Calculated properties

Calculations on a (112̄0)-oriented AlAsGaSb surface (space group R3m) (8.3 Å slab) with HSEsol yield a valence band maximum below the vacuum level of 5.3 eV.

With PBE+D3(BJ), we obtain for the (010) surface of GaAl3PAs3 (space group Cm) (10.0 Å film) a valence band maximum below the vacuum level of 5.3 eV.

With HSE06@PBE, we obtain for a (100)-oriented AgFSeSr surface (space group P4/nmm) (6.3 Å slab) a valence band maximum below the vacuum level of 4.3 eV.

Calculations on a (112̄0)-oriented CdLi₄P₂ surface (space group R3̄m) (6.6 Å slab) with DFT-PBE yield a valence band maximum below the vacuum level of 4.2 eV.

Calculations on a (100)-oriented SeTe surface (space group C2) (11.1 Å slab) with DFT-PBE yield a valence band maximum below the vacuum level of 5.3 eV.

Calculations on neutral antisite Sb on the Bi sublattice (Sb(Bi)) (next to 3 Se and 3 Te) in a sheet of BiSbSeTe₂ (cell size N_atoms = 20) with HSE06@PBE (remark: doubtful) yield a valence band maximum below the vacuum level of 6.0 eV.

Calculations on a (110)-oriented Pb₂SSe surface (space group P4/mmm) (12.2 Å slab) with revPBE yield a valence band maximum below the vacuum level of 4.4 eV.

Calculations on a sheet of InTe (space group P6₃/mmc) (2-layer) with PBEsol+D3 yield a valence band maximum below the vacuum level of 4.9 eV.